DFT results

We ran AM05 on Ag<sub>2</sub>PbTe<sub>3</sub> (#8) and found that its N(E) within ~0.4 eV of E<sub>F</sub> is 0.484 states/eV per atom.
We ran DFT-HSE06 on a C substitutional on N (site 3 of 6) in Zr<sub>3</sub>Ti<sub>2</sub>NbN<sub>6</sub> (#156) (x_C = 16.7%) and found that its N(E) within ~0.4 eV of E<sub>F</sub> is 0.282 states/eV per atom.
We ran optPBE-vdW on ordered CoGa<sub>0.25</sub>Al<sub>0.75</sub> (#47) and found that its N(E) within ~0.4 eV of E<sub>F</sub> is 0.562 states/eV per atom.
We ran DFT-PBEsol on a neutral Cu vacancy in Rh<sub>2</sub>Cu (#164) (27-atom simulation cell) and found that its N(E) within ~0.4 eV of E<sub>F</sub> is 1.233 states/eV per atom.